Computed values

Task: estimate the r2SCAN+D3(BJ) result for MoWS3Se [Cm].
Answer: smallest first-neighbour distance of tungsten 2.397 angstrom and largest W–ligand distance in the first coordination shell 2.524 angstrom

Task: estimate the LDA (VWN) result for ordered Ga0.5Al0.5N [P3m1].
Answer: electron effective mass 0.23 m_e

Q: What does PBE give for GaRhMn2 [P4/mmm]?
A: The magnetic moment is 1.9 μ_B/atom.

Q: What does MACE-MPA-0 (machine-learned potential) give for VTaC2 [P-6]?
A: The ΔE_f is -0.1 eV/atom.

Task: estimate the HSE06@PBE result for a 2D sheet of HfO2.
Answer: ionization energy 7.9 eV

Q: What does GFN1-xTB (tight binding) give for h-BN [P63/mmc] (+1.6% uniaxial strain along [1-100], other dimensions held)?
A: The strain-induced change in total energy is 6.010 meV atom⁻¹ and the stress along the uniaxial loading direction (positive for tension) is 12.93 GPa.

Q: What does PET-OMAD-S (machine-learned potential) give for CuRuTaTi [F-43m]?
A: The elastic tensor component C11 is 177.7 GPa, the elastic tensor component C12 is 190.4 GPa and the elastic tensor component C44 is 45.66 GPa.

Task: estimate the PBEsol result for Nb2Sc2CN3 [R-3m] ((0001) in-plane biaxial strain of -1%).
Answer: V/N 11 Å3/atom

Task: estimate the PET-OMat-S (machine-learned potential) result for Ti2NbZrGe2Si6 [C2].
Answer: softest optical mode frequency at q = 0 (negative if unstable) 139.1 cm-1

Task: estimate the PBEsol result for Mn4N [Pm-3m] ((111) in-plane biaxial strain of -1.2%).
Answer: a-axis lattice constant 3.667 angstrom, D_calc 7.875 g/cm3, mean distance to the closest neighbouring atom 1.982 angstrom, smallest first-neighbour distance of manganese 1.833 angstrom, largest Mn–ligand distance in the first coordination shell 2.611 angstrom and (111) out-of-plane strain 0.900 %
As measured, unstrained Mn4N (Pm-3m) has a density of 6.76 g/cm³ (X-ray). As measured, unstrained Mn4N (ε, cubic perovskite type, Pm-3m) has a = 3.865 Å.

Q: What does rev-vdW-DF2 give for chalcopyrite CdGeAs2 [I-42d]?
A: The V/N is 26 Å3/atom.

Task: estimate the PBEsol result for LuNbO4 [P-4m2].
Answer: orientationally averaged effective hole mass (harmonic average) 1.450 m_e